Computed values

bixbyite In2O3 (Ia-3, No. 206), N interstitial, charge +1, spin 1, about C1 symmetry, nucleus: In with 6 O at 2.07 to 2.25 Å, 2.94 Å from the atom with the most spin
functional: r2SCAN on HSE06 geometries
remark: the isotropic part lacks core polarization
Fermi contact hyperfine parameter a of ¹¹⁵In: 29.6 MHz
¹¹⁵In anisotropic HF coupling A_aniso (A∥ = A_iso + 2A_aniso): 5.60 MHz